With PET-MAD, we obtain for the (11$\bar{2}$0) face of IrAl$_{3}$ (space group P6$_{3}$/mmc) a MLIP molecular adsorption energy of CO (MLIP-relaxed structures) of -1.35 eV.
With RPBE, we obtain for the (100) surface of CuCr2Se4 (space group Fd-3m) an E$_{ads}$(H) from RPBE of -0.04 eV, an energy of adsorption of OH (GGA-RPBE) of 0.45 eV and a RPBE-calculated ΔE$_{ads}$(H) − ΔE$_{ads}$(OH) of -0.49 eV.
Calculations on a neutral O-site vacancy ($\mathrm{V_{O}}$) in BiTa$_{3}$O$_{9}$ (space group P2$_{1}$/m) with r2SCAN yield a net moment change per monovacancy (ΔM$_{vac}$) of 0.00 μ_B.
With HSEsol, we obtain for Ag$_{4}$Zn$_{7}$In$_{4}$SbTe$_{16}$ (space group I$\bar{4}$) a density ρ of 5.83 g cm⁻³ and an energy above the convex hull of competing phases of 79 meV per atom.
With PBEsol, we obtain for Al8Sb7N (space group F-43m) a shear modulus G of 18 GPa and a Young's modulus of elasticity of 49 GPa.
With r2SCAN+rVV10, we obtain for GaAl2N3 (space group Cm) a mean atomic volume of 10.7 Å3/atom.
With r2SCAN, we obtain for the (100) face of alpha-Sr$_{2}$VO$_{4}$ (space group I4/mmm) (remark: on (100), C next to Sr, H to O and Sr) an activation barrier E$_{a}$ for dissociative adsorption of CH$_{4}$(g) calculated with the r2SCAN functional of 0.646 eV, a DFT-r2SCAN reaction barrier for CH$_{4}$ dissociation from the adsorbed molecular precursor of 0.87 eV and a DFT-r2SCAN transition-state energy for bond cleavage in CH$_{4}$ of 0.65 eV.
With r2SCAN+rVV10, we obtain for K2AgVSe4 (space group Fddd) a heat of formation of -0.99 eV/atom.
Calculations on the (110) face of CsCl-type LaMg with r2SCAN+rVV10 yield a vacuum work function of 3.19 eV.
Calculations on Sr$_{3}$PbNiO$_{6}$ (space group R$\bar{3}$c) with r2SCAN yield a heat of formation of -2.10 eV/atom.
With r2SCAN+rVV10, we obtain for Ca$_{2}$PbSnTe$_{4}$ (space group P4/mmm) a net spin moment of 0.00 μB per atom.
With r2SCANh, we obtain for ScIn$_{31}$O$_{48}$ (space group R3) a heat of formation of -1.89 eV/atom.
Calculations on Zr$_{8}$TiNb$_{7}$C$_{16}$ (space group P$\bar{1}$) with r2SCAN yield a mean atomic volume of 12.0 Å3/atom.
Calculations on the (001) face of Lu$_{5}$Se$_{2}$S$_{5}$ (space group C2/m) with RPBE yield an E$_{ads}$(N) from RPBE of -0.29 eV.
Calculations on the (110) face of pyrochlore Nd$_{2}$Ru$_{2}$O$_{7}$ with r2SCAN (remark: on (110), C next to Ru, H to O and Ru) yield a DFT-r2SCAN reaction barrier for CH$_{4}$ dissociation from the adsorbed molecular precursor of 0.85 eV, an activation barrier E$_{a}$ for dissociative adsorption of CH$_{4}$(g) calculated with the r2SCAN functional of 0.67 eV and a DFT-r2SCAN transition-state energy for bond cleavage in CH$_{4}$ of 0.67 eV.
With r2SCAN, we obtain for Ti$_{3}$PbC$_{2}$ (space group P6$_{3}$/mmc) (no spin) a density ρ of 7.58 g cm⁻³, a cohesive energy E$_{c}$ of 6.16 eV/atom and an electronic density of states at the Fermi level N(E$_{F}$) of 0.343 per eV per atom.